Calculated properties

According to DFT (PBEsol), the band of the C-H stretch of CH bonded to two C and Ru (5 modes per cell) at the reacting site after the step O-H* + RuCp2 → O-Ru(C5H5)* + CpH on HfO2(-111) (monoclinic, hydroxylated, terminal OH 2.3/nm², bridging OH 2.3/nm²) (cell area 1.3 nm²) (remark: such values missed their lab check in r2SCAN+rVV10; the product may have lower forms) has a harmonic wavenumber (intensity-weighted mean) of 3119 cm-1.

At the rev-vdW-DF2 level, the band of the O-H stretch of hydrogen-bonded OH bonded to Si (the lower in wavenumber of 2 such; one mode per cell) at the reacting site before the step O-H* + (O)2Hf(C5H5)(NMe2)* → (O)3Hf(C5H5)* + HNMe2 (earlier: HfCp(NMe2)3 binds at O-H and loses NMe2 as HNMe2, then the grafted group loses NMe2 as HNMe2 to another O-H) on amorphous SiO2 surface carrying 4.1 × 10¹⁴ OH/cm² (cell area 1.5 nm²) (remark: such values missed their lab check in r2SCAN+rVV10; one small patch, and a learned potential made the glass) shows a harmonic wavenumber of 3261 cm-1.

At the r2SCAN+rVV10 level, the band of the rock of CH3 bonded to Si (the highest in wavenumber of 3 such; 3 modes per cell) at the reacting site after the step S-H* + SiMe3(NMe2) → S-SiMe3* + HNMe2 on (110) face of zinc-blende ZnS covered with one H2S per outermost zinc atom, with one in three molecules dissociated into SH and H (cell area 1.2 nm²) (remark: the product may have lower forms) shows a harmonic wavenumber (intensity-weighted mean) of 858 cm-1 and a harmonic wavenumber with D in place of H of 724 cm-1.

According to HSE06 at r2SCAN's lattice, the point defect Li_Ga in GaN (gallium nitride) (charge -2, C3v symmetry, local vibrational mode: the 3rd highest of 7, 2-fold degenerate, in a phonon gap) (remark: its lab check passed, but had no case like this) has a harmonic wavenumber of 503 cm-1.

According to r2SCAN+rVV10, the band of the bend of OH bonded to two Al (the highest in wavenumber of 3 such; one mode per cell) at the reacting site after the step O-H* + O-Hf(OH)3* → (O)2Hf(OH)2* + H2O (earlier: HfCl4 binds at O-H and loses Cl as HCl, then H2O replaces the grafted group's Cl with OH, releasing HCl (three times)) on hydroxylated α-Al2O3(0001) surface with 15.3 bridging OH groups per nm² (cell area 1.4 nm²) (remark: such values missed their lab check in r2SCAN+rVV10; the product may have lower forms) has a harmonic wavenumber of 1002 cm-1 and a harmonic wavenumber with D in place of H of 734 cm-1.

At the DFT (PBEsol) level, the band of the antisymmetric N-H stretch of weakly hydrogen-bonded NH2 bonded to Si (one mode per cell) at the reacting site before the step N-H* + SiCl4 → N-SiCl3* + HCl on β-Si3N4(0001) functionalized with NH2 at 6.0/nm² and NH at 6.0/nm² (cell area 1.5 nm²) (remark: such values missed their lab check in r2SCAN+rVV10) shows a harmonic wavenumber of 3509 cm-1.

According to DFT (PBEsol), the band of the antisymmetric C-H stretch of CH3 bonded to N (the lower in wavenumber of 2 such; one mode per cell) at the reacting site after the step Hf(NEtMe)4 → Hf(NEtMe)3* + NEtMe* on Ge(100)-p(2×2) (clean, buckled dimers) (cell area 1.3 nm²) (remark: another conformer than in r2SCAN+rVV10; the product may have lower forms) has a harmonic wavenumber of 2909 cm-1.

At the DFT (r2SCAN) level, the Ag_Zn–Al_Zn center in ZnO (zinc oxide) (charge 0, C1 symmetry, local vibrational mode: the 5th highest of 8, mostly of atoms other than the defect's Al, in a phonon gap) (remark: its lab check passed, but had no case like this) shows a harmonic wavenumber of 342 cm-1 and a harmonic wavenumber (¹⁸O in place of ¹⁶O at an O 1.75 Å from the defect's Al) of 336 cm-1.

At the DFT (PBEsol) level, the band of the O-H stretch of hydrogen-bonded OH bonded to Ga and In (one mode per cell) at the reacting site after the step O-H* + O-SiH2(NEt2)* → (O)2SiH2* + HNEt2 (earlier: SiH2(NEt2)2 binds at O-H and loses NEt2 as HNEt2) on amorphous InGaZnO4 surface carrying 6.9 × 10¹⁴ OH/cm² (cell area 1.2 nm²) (remark: such values missed their lab check in r2SCAN+rVV10; one small patch, and a learned potential made the glass; the product may have lower forms) shows a harmonic wavenumber of 3049 cm-1.

According to rev-vdW-DF2, the band of the Ge-H stretch of GeH bonded to three Si (one mode per cell) at the reacting site after the step NH3(g) → NH2* + H* (at neighbouring atoms of two dimers in one row (bare Ge and bare Ge)) on adsorbate-free Si(001)-(2x1) (cell area 2.4 nm²) (remark: the product may have lower forms) has a harmonic wavenumber of 2013 cm-1.

According to PBEsol at r2SCAN's lattice, the B_Mg–F_O center in MgO (magnesium oxide) (charge 0, Cs symmetry, local vibrational mode: the highest of 2) (remark: its lab check passed, but had no case like this) has a harmonic wavenumber of 929 cm-1.

At the DFT (PBEsol) level, the band of the C-C stretch of CH bonded to two C and Ru (mixed with the bend of CH bonded to two C and Ru; the 3rd highest in wavenumber of 3 such; one mode per cell) at the reacting site before the step C5H5* → C5H4* + H* (earlier: Cp is adsorbed alone) on bare Ru(0001) (1.0 nm² cell) (remark: such values missed their lab check in r2SCAN+rVV10) shows a harmonic wavenumber of 918 cm-1.

According to r2SCAN+rVV10, the band of the symmetric C-H stretch of CH3 bonded to C (one mode per cell) at the reacting site after the step EtSH → SEt* + H* (EtSH dissociates at a bond to H) on bare W(110) (1.1 nm² cell) (remark: such values missed their lab check in r2SCAN+rVV10; the product may have lower forms) has a harmonic wavenumber of 3012 cm-1, an anharmonic wavenumber (Morse estimate) of 2884 cm-1 and a harmonic wavenumber with D in place of H of 2163 cm-1.

According to DFT (PBEsol), the band of the twist of NH2 bonded to two Mo (mixed with the rock of NH2 bonded to two Mo; wag of NH2 bonded to two Mo; the lower in wavenumber of 2 such; one mode per cell) at the reacting site after the step N2H4 → NH2* + NH2* (N2H4 dissociates at its N-N bond) on bare Mo(110) surface (cell area 1.1 nm²) (remark: such values missed their lab check in r2SCAN+rVV10; the product may have lower forms) has a harmonic wavenumber of 609 cm-1.

According to PBEsol at r2SCAN's lattice, the N_C–P_Si center in 4H-silicon carbide (4H polytype, charge 0, Cs symmetry, local vibrational mode: the 2nd highest of 3, mostly of atoms other than the defect's P and N, in a phonon gap) (remark: its lab check passed, but had no case like this) has a harmonic wavenumber of 690 cm-1.

At the rev-vdW-DF2 level, the band of the skeletal bend at Mo bonded to Cl and three O (mixed with the skeletal bend at Ga bonded to three As and O; one mode per cell) at the reacting site after the step O-H* + MoO2Cl2 → O-MoO2Cl* + HCl on GaAs(110) fully covered with Ga–OH and As–H groups (one adsorbate per top-layer Ga or As) (cell area 1.4 nm²) (remark: the product may have lower forms) shows a harmonic wavenumber of 325 cm-1.